compound	method	remark	DC dielectric constant
a-Se<sub>0.76</sub>Si<sub>0.15</sub>Sn<sub>0.09</sub>	DFT-r2SCAN	a learned potential made the glass	8.841